a-In–Ga–Zn–O with cation ratio In:Ga:Zn = 1:1:2, In atom (bonded to 5 O; 3.57 Å from the defect) at an O vacancy (charge +2; the missing O was bonded to 4 Zn; nearest metals Zn at 1.9 Å, Zn at 2.2 Å, Zn at 2.4 Å, Zn at 2.7 Å and Zn at 2.9 Å)
functional: DFT-r2SCAN
remark: such values missed their lab check, which had only other elements; a learned potential made the glass
¹¹⁵In NMR quadrupolar coupling parameter C_Q: -179 MHz
electric field gradient asymmetry parameter: 0.65

monoclinic hafnium(IV) oxide [P2₁/c, no. 14], complex formed by an interstitial Cu atom and a substitutional Al impurity at the Hf site, charge-state-specific ground-state geometry
functional: DFT-HSE06
remark: not checked against measurements
V_rel (q = 0): 0.8 Å3
formation energy sensitivity to equibiaxial tensile strain in the (001) plane for the defect with charge 0, ∂E_form/∂ε: 83 meV/%
dE_f/dε (uniaxial stress ∥ [100], tensile ε > 0, q = 0): 19 meV/%

β-Si₃N₄(0001) functionalized with NH₂ at 6.0/nm² and NH at 6.0/nm², band of the Si-N stretch of NH2 bonded to Hf and Si (the higher in wavenumber of 2 such; 3 modes per cell) at the reacting site after the step N-H* + HfBr4 → N-HfBr3* + HBr, computational cell 1.5 nm² in area
functional: r2SCAN+rVV10
remark: such values missed their lab check in r2SCAN+rVV10; the product may have lower forms
lowest harmonic frequency in the band: 786 cm⁻¹
upper end of the band's harmonic frequency range: 840 cm⁻¹
harmonic IR band position for out-of-plane polarization: 828 cm⁻¹
ν̃_harm for in-plane polarised light: 814 cm⁻¹

bilayer of BiTeBr (Te-Bi-Br from the bottom) in AbC BaC stacking, registry given bottom first, anions in caps
functional: HSE06-D3(BJ) on r2SCAN+rVV10 geometries
remark: not checked against measurements
Δφ (electrostatic potential in vacuum, above minus below): -1709.8 mV

gallium mononitride (GaN), complex formed by a substitutional Mn impurity at the Ga site and a substitutional B impurity at the Ga site, charge 0, spin 2, about C1 symmetry, nucleus: Ga with 4 N at 1.93 to 1.96 Å, 3.28 Å from the atom with the most spin
functional: r2SCAN on HSE06 geometries
⁶⁹Ga quadrupole coupling constant: 2.04 MHz
site spin magnetisation (Voronoi-cell integration): 0.013 electrons

H-terminated Si(100)-(2×1) (one H per dimer atom), band of the antisymmetric C-H stretch of CH3 bonded to C (12 modes per cell) at the reacting site after the step Si-H* + Mo(NtBu)2(NMe2)2 → Si-Mo(NtBu)2(NMe2)* + HNMe2, computational cell 1.2 nm² in area
functional: DFT-PBEsol
remark: the product may have lower forms
intensity-weighted band centre (harmonic): 3034 cm⁻¹

barium metastannate (BaSnO₃) [Pm-3m, no. 221], cubic perovskite, ideal tensile test along [100], cell free to relax under zero stress in the other components
functional: RPBE
remark: past the first instability in r2SCAN
σ_true (tension, ε = 7.5%): 9.96 GPa
σ_true (tension, ε = 10%): 11.8 GPa
σ_true (tension, ε = 12.5%): 13.1 GPa
σ_true (tension, ε = 15%): 14.0 GPa
σ_true (tension, ε = 17.5%): 14.5 GPa
σ_true (tension, ε = 20%): 14.8 GPa

reaction Co(iPr-amd)2* → Co(CH3CH(CH3)NC(CH3)NC(CH3)CH3)(iPr-amd)* + H* on Co/Si-terminated CoSi(100) precovered with 10.2 H per nm², 1.56 nm² cell, iPr-amd: N,N'-diisopropylacetamidinate
functional: rev-vdW-DF2
remark: the barrier may be far too high, as the path may not begin at the reactant's lowest pose
length of the breaking C-H bond in the transition state: 1.57 Å
magnitude of the TS imaginary frequency with the slab atoms held fixed: 566 cm⁻¹
Q_ads^TS (Bader, net): -1.43 e
ZPE difference between transition state and initial state: -0.18 eV

dimerized (100) face of Si₀.₅Ge₀.₅, each dimer carrying OH on its silicon atom and H on its germanium atom, with the OH groups zigzagging from side to side along the row, reacted XeF2 (split into Xe (with no bond to the surface), F (on Ge) and F (on Si)), θ = 0.82 nm⁻²
functional: r2SCAN on r2SCAN+rVV10 geometries
remark: one random arrangement of the alloy; other products may be lower
adsorbate-induced vacuum level shift relative to the adsorbate-free surface: 0.23 eV

diffusion of the pair of substitutional Sb and a vacancy on Si sites along the (114)[1-10] symmetric tilt grain boundary in C11b MoSi2
functional: DFT-r2SCAN
remark: not checked against measurements
migration activation energy Ea,m parallel to [1-10]: 3.41 eV
migration activation energy Ea,m parallel to [22-1]: 4.26 eV
lowest activation energy for migration along the boundary minus that in the bulk: 2.44 eV
migration barrier in the easiest direction minus the bulk's, plus the segregation energy: -0.75 eV

Si₄O₅N₂ in non-crystalline form, reaction Si-O + H2 → Si-H + H-O of one molecule with one Si-O bond, one bond chosen as representative, 1.63 Å long, coordination 2 O + 2 N at the attacked Si and 2 Si at the leaving O, angle at that O 152°
functional: rev-vdW-DF2 on r2SCAN+rVV10 geometries
remark: the same calculation in r2SCAN+rVV10 missed its lab check on reaction energies; a learned potential made the glass
ΔE_rxn (vs. free molecule + empty glass, negative = favourable): 1.99 eV

gaseous HfCl4(thf), name: tetrachloro(tetrahydrofuran)hafnium
functional: binary-encounter-Bethe (BEB) theory on G0W0 levels//ωB97X-D3(BJ)
remark: not checked against measurements
total ionization cross section at an incident electron energy of 100 eV: 28.9 Å²
total ionization cross section at an incident electron energy of 200 eV: 22.7 Å²
total ionization cross section at an incident electron energy of 500 eV: 13.2 Å²
total ionization cross section at an incident electron energy of 1000 eV: 7.96 Å²